Computed values

Crystal	Symmetry	System	Functional	Result
Heusler TaCo2Al	-	+1% biaxial strain parallel to (110)	PBEsol+DMFT	maximum PM-phase persistent d-shell moment 0.487 μ_B; instantaneous d-shell moment (maximum over sites) 1.456 μ_B; quasiparticle mass enhancement factor m*/mb 1.862
Na2BiFeO4	P2/m, monoclinic	-	PBEsol+DMFT	maximum PM-phase persistent d-shell moment 4.772 μ_B; instantaneous d-shell moment (maximum over sites) 4.793 μ_B